| formula | space group | case | method | remark | principal ²⁹Si hyperfine value (smallest in size) [MHz] | principal ²⁹Si hyperfine value (middle in size) [MHz] | principal ²⁹Si hyperfine value (largest in size) [MHz] |
|---|---|---|---|---|---|---|---|
| 3C-SiC | #216 | Cu substituting for Si, 3C polytype, charge 0, spin 3/2, about Td symmetry, nucleus: Si with 4 C at 1.89 Å, 5.34 Å from the atom with the most spin, mean of 12 alike | HSE06 | the isotropic part lacks core polarization | 0.61 | 0.94 | 1.00 |